Computed values

We ran PET-OMat-S (machine-learned potential) on InScYN3 in Imm2, no. 44 and found that its incompressibility is 161 GPa.

When NbCs2SbO6 in Fm-3m, no. 225 is calculated with r2SCAN, the incompressibility is 166 GPa.

When rocksalt aluminum arsenide is calculated with GFN1-xTB (tight binding), the incompressibility is 92 GPa. In experiments on AlAs (zincblende, F-43m), the bulk modulus is 77 GPa.

When ordered WGe0.5Si1.5 in Cmmm, no. 65 is calculated with PBEsol, the incompressibility is 223 GPa.